Calculated properties

When Ba2PdO3 in Immm is calculated with hybrid DFT (HSE06), the electronic dielectric constant is 4.72, the index of refraction (n) is 2.17, the linear birefringence is 0.208, the electronic zero-frequency reflectivity R(0) is 0.137 and the electronic polarizability is 13.9 Å³ per formula unit. When TlGdSe2 in R-3m is calculated with r²SCAN+rVV10 and PBEsol, the electronic dielectric constant is 8.83, the ε_ion is 13.1, the index of refraction (n) is 2.97, the linear birefringence is 0.055, the electronic zero-frequency reflectivity R(0) is 0.246 and the electronic polarizability is 20.1 Å³ per formula unit.